First-principles data

Q: What does r2SCAN meta-GGA give for an In atom (bonded to 6 O; 3.72 Å from the defect) at interstitial H (charge -1; as a hydroxyl; nearest metals In at 2.6 Å, Zn at 2.7 Å, In at 2.7 Å, In at 2.7 Å and Zn at 2.8 Å) in amorphous In-Zn mixed oxide with a molar In-to-Zn ratio of 2:1 (remark: not checked against measurements; a learned potential made the glass; it may ionize in a larger cell; metals trap two of the electrons, and in HSE06 such forms are almost never as stable as charge +1; without the cell's charged background, about 0.2 eV higher per unit of positive charge; with the core hole its sign may differ)?
A: The In 1s XPS binding energy shift (initial-state approximation) referenced to the mean of all In sites in the defect-free film is 0.03 eV and the In 1s BE shift (initial state only, same atom, defective minus pristine) is -0.07 eV.